PBEsol+SOC predicts that NbCo<sub>5</sub> (space group Cmmm) (alternating spin-up and spin-down (100) planes) has a net magnetic moment μ of 0.00 μB/atom.
r2SCAN predicts that TiNbN<sub>2</sub> (space group P4/mmm) (+1.6% (001) biaxial strain) has an a-axis length of 3.120 Å, a c lattice constant of 4.292 Å, a density ρ of 6.708 g/cc, an avg. NN distance r<sub>NN</sub> of 2.146 Å, a distance from titanium to the closest atom in its first coordination shell of 2.146 Å and a longest Ti bond length in the first coordination shell of 2.206 Å.
HISS predicts that TiCoNi<sub>2</sub>Ge<sub>2</sub> (space group P4mm) has a net magnetic moment μ of 0.58 μB/atom.
LDA predicts that CaTe2O5 (space group C2/c) has a conduction-band effective mass of 0.89 m_e.
PBEsol gives HfTiV<sub>2</sub>Ge<sub>2</sub> (space group I4mm) a V/N of 15.4 Å3/atom.
MGGAC gives VB<sub>3</sub> (space group R-3m) a density of states N(E) averaged over approximately E<sub>F</sub> ± 0.2 eV of 0.154 states/eV per atom.
rev-vdW-DF2 predicts that 2H-GaS (+6.75% shear deformation between [11-20] and [1-100]) has a conduction-band effective mass of 0.40 m_e.
r2SCAN+rVV10 gives Cr<sub>2</sub>AsTe<sub>6</sub> (space group P-31m) a formation energy of -0.22 eV/atom.
r2SCAN predicts that Cs<sub>3</sub>KAg<sub>2</sub>As<sub>2</sub> (space group Pm) (at the lattice parameters of Cs<sub>3</sub>KAg<sub>2</sub>P<sub>2</sub>) has a calculated minimum direct energy gap of 1.288 eV.
r2SCAN+rVV10 predicts that K<sub>2</sub>CaTa<sub>2</sub>O<sub>7</sub> (space group I4/mmm) has a hole eff. mass (directional harmonic avg.) of 2.023 m_e.
HSE06 predicts that In<sub>2</sub>CO (space group R-3m) has a calculated band gap of 0.00 eV.
PBEsol predicts that Ru<sub>3</sub>Cu<sub>2</sub>Co<sub>7</sub> (space group P3m1) (at the lattice parameters of Ru<sub>3</sub>Al<sub>2</sub>Co<sub>7</sub>) has a net magnetic moment μ of 0.85 μB/atom.
PBEsol predicts that RhNiCu<sub>5</sub> (space group Cm) has a density of states N(E) averaged over approximately E<sub>F</sub> ± 0.2 eV of 0.676 states/eV per atom, a near-E<sub>F</sub> spin polarization of -1.19 % and a maximum site-projected spin moment of 0.189 μ_B.
r2SCAN+D3(BJ) predicts that SnSSe (space group P2) has a density ρ of 4.494 g/cc, an avg. NN distance r<sub>NN</sub> of 2.461 Å, an a-axis length of 3.765 Å, a unit cell dimension b of 5.813 Å, a c lattice constant of 3.879 Å and a conventional unit cell angle β of 90.02 degrees.
r2SCAN predicts that NaLi<sub>2</sub>AgI<sub>4</sub> (space group Aem2) has a formation energy of -1.24 eV/atom.
LDA gives RbVBr<sub>3</sub> (space group P6<sub>3</sub>/mmc) (under uniaxial strain of +1.5% in the [1-100] direction) a maximum site-projected spin moment of 3.104 μ_B. In experiments on unstrained RbVBr3 (P63/mmc), the ordered moment is 1.53 μB (for V, neutron diffraction).
LC-ωPBE predicts that SO<sub>3</sub> (space group P-42<sub>1</sub>c) has a calculated minimum direct energy gap of 13.48 eV.
PBEsol gives Tl<sub>2</sub>CdTiS<sub>4</sub> (space group I-42m) a hole eff. mass (directional harmonic avg.) of 0.690 m_e.
GLLB-SC gives Al<sub>2</sub>Se<sub>3</sub> (space group Imm2) a hole eff. mass (directional harmonic avg.) of 0.972 m_e.
PBEsol gives CoNi5 (space group P-62m) (-1% biaxial strain in the (0001) plane) a net magnetic moment μ of 0.81 μB/atom.
HSE06+D3 predicts that C<sub>2</sub>H<sub>4</sub>N<sub>2</sub>Te<sub>2</sub> (space group P2<sub>1</sub>/c) has an avg. 1NN shell distance (Te site) of 2.012 Å.
SevenNet-l3i5 (machine-learned potential) predicts that NaAlCr<sub>2</sub>O<sub>8</sub> (space group C2/m) has a softest optical mode frequency at q = 0 (negative if unstable) of 94.06 cm⁻¹.
PET-OMAD-S (machine-learned potential) predicts that Sn5SiGe6 (space group P3m1) has a Voigt–Reuss–Hill shear modulus of 25.87 GPa, a Young's modulus (Voigt–Reuss–Hill average) of 66.62 GPa, a single-crystal elastic constant C11 of 90.88 GPa, a single-crystal elastic constant C12 of 34.96 GPa, a single-crystal elastic constant C13 of 29.69 GPa and a single-crystal elastic constant C33 of 99.62 GPa.
r2SCAN gives MoW<sub>6</sub> (space group C2/m) (under 3 GPa) an a-axis length of 18.17 Å, a unit cell dimension b of 4.467 Å, a c lattice constant of 2.738 Å, a density ρ of 18.02 g/cc, an avg. NN distance r<sub>NN</sub> of 2.735 Å and a distance from tungsten to the closest atom in its first coordination shell of 2.734 Å.
r2SCAN gives Mg3Be4S3Te4 (space group R3m) a density ρ of 3.691 g/cc, an avg. NN distance r<sub>NN</sub> of 2.361 Å, an a-axis length of 3.989 Å, a c lattice constant of 70.10 Å and an avg. 1NN shell distance (Mg site) of 2.588 Å.
PET-OMAD-S (machine-learned potential) predicts that V2Pt3 (space group Immm) (at 1.5 GPa) has a V/N of 13.9 Å3/atom.
vdW-DF-C09 gives Hf<sub>2</sub>Mn<sub>2</sub>Zn (space group Immm) (remark: doubtful: it includes the strain energy of another functional's geometry) a formation energy of -0.11 eV/atom.
PET-MAD-S 1.6 (machine-learned potential) predicts that Y<sub>3</sub>Co (space group Cmcm) (under 6 GPa) has a V/N of 23.5 Å3/atom.
r2SCAN predicts that CrNi6P (space group P4/mmm) has a density ρ of 8.373 g/cc, an avg. NN distance r<sub>NN</sub> of 2.438 Å, an a-axis length of 3.529 Å, a c lattice constant of 6.929 Å and an average nearest-neighbor distance at the 12-coordinate P site of 2.444 Å.
r2SCAN0 predicts that melilite-type Ba<sub>2</sub>CuGe<sub>2</sub>O<sub>7</sub> has a calculated band gap of 5.14 eV.
r2SCAN predicts that ZnAl<sub>2</sub>SnN<sub>4</sub> (space group Cm) has a formation energy of -0.80 eV/atom.
TASK gives ScGe2BiTe5 (space group P3m1) (-3% biaxial strain in the (0001) plane, other dimensions held) a calculated band gap of 0.55 eV.